First-principles data

individual N atom on an uncovered GaN(10-10) substrate / r²SCAN+rVV10 / distance to the nearest Ga atom (at the easiest hop's saddle) 1.91 Å / height above the clean surface's outermost atom (at the easiest hop's saddle) 1.82 Å / Bader charge (at the easiest hop's saddle) -0.52 e / magnitude of its Hirshfeld spin moment (at the easiest hop's saddle) 1.66 μB
Si(001)-(2×1) with all other surface sites capped by H, reaction B2H6(g) → BH3* + BH3(g) (dissociative adsorption) at the two atoms of one dimer (bare Ge and bare Ge), periodic surface cell, 2.36 nm² / HSE06-D3(BJ)//r²SCAN+rVV10 (remark: r2SCAN+rVV10 missed its lab check on barriers; the products lie above the transition state; the saddle covers only part of the step) / activation barrier (from the adsorbed state) 0.48 eV / transition-state energy (relative to the separated reactants) 0.06 eV / overall barrier (largest rise from any state to a later one, desorption included) 0.95 eV
low quartz (SiO2), interstitial N atom / r²SCAN / distance from the N atom to its nearest neighbour, O (charge +3) 1.12 Å / distance from the N atom to its nearest neighbour, O (charge +2) 1.15 Å / distance from the N atom to its nearest neighbour, O (charge +1) 1.22 Å / distance from the N atom to its nearest neighbour, O (charge 0) 1.31 Å / distance from the N atom to its nearest neighbour, O (charge -1) 1.44 Å / distance from the N atom to its nearest neighbour, Si (charge -3) 1.67 Å
hydroxylated monoclinic HfO2(-111) with 2.3 terminal and 2.3 bridging OH per nm², after adsorption of 3.1 HCl per nm², removal of one surface atom as H2O(g), 1.31 nm^2 surface supercell / RPBE//r²SCAN+rVV10 (remark: not checked against measurements; a rebuilt layer, which a real surface needn't reach; an upper bound) / removal energy (at the easiest site found, with any ligands taken from the surface) 0.71 eV
ethylenediamine-mediated hydrolysis of the Si–O linkage in the SiO2 model compound Si(OSiH3)(OH)2-OSiH3 under aqueous conditions, 3 additional explicit water molecules, 1 M etchant, associative mechanism / PBE0-D3(BJ)/SMD//B3LYP-D4 (remark: this method missed its lab check) / Gibbs energy barrier at 25 °C (largest rise from the reactants or any minimum reached first) 61.4 kJ/mol / log10 of the Eyring rate per bond in s⁻¹ (25 °C, 1 mol/L of etchant) 2.0
elementary step RhH(CO)* + * → Rh(CO)* + H* on Rh(111) / rev-vdW-DF2 (remark: this method missed its lab check) / activation barrier from the adsorbed reactant 0.25 eV
non-crystalline In–Ga–Zn oxide with [In]:[Ga]:[Zn] = 1:2:1, O atom (neighbours Ga at 1.89 Å (which has 4 O), In at 2.22 Å (5 O), In at 2.23 Å (5 O), In at 2.44 Å (6 O); 1.75 Å from the defect) at an O vacancy (charge +2; the missing O was bonded to 2 In and 1 Ga; nearest metals Ga at 2.0 Å, In at 2.0 Å, In at 2.9 Å, In at 3.4 Å and Ga at 3.5 Å), 1 eV smearing, energy calibration from the experimental ZnO peak position / r²SCAN with a full core hole (remark: such values missed their lab check; a learned potential made the glass; includes a lasting rearrangement of the glass) / onset of the O K-edge absorption (where the cross-section reaches 0.25 Mb) 531.94 eV / centroid of the O K-edge absorption (over 528 to 548 eV) 538.17 eV / peak energy of the O K-edge absorption (1st of 2 peaks) 533.3 eV / peak energy of the O K-edge absorption (2nd of 2 peaks) 536.7 eV
cubic InP (space group F-43m), O incorporated on the P sublattice, charge 0, 1 unpaired e⁻, defect conc. 1E20/cm³ / PBEsol (partly with r²SCAN force constants) + T-matrix and Boltzmann transport (remark: the same calculation in r2SCAN missed its lab check; leaves out scattering by the defect's spin or reorientation) / lattice thermal conductivity at 200 K 53.8 W/(m K) / lattice thermal conductivity at 400 K 25.7 W/(m K) / lattice thermal conductivity at 600 K 15.6 W/(m K)